1. bare Co(0001), surface Co atom (bonded to 9 Co, and to Mo of the adsorbate; 0.2 Å below the adsorbate-free surface's top heavy atom) beside reacted MoCl5 (split into Cl4Mo (on Co) and Cl (on Co)), coverage 1.19 per nm²: PBEsol ΔSCF on r²SCAN+rVV10 geometries (remark: its lab check passed, but had no case like this; its calibration, in a metal, may not carry over; other products may be lower; about the mean of a spin-split line) core-level Co 2p3/2 binding energy (from the Fermi level, calibrated to one measured line) 778.60 eV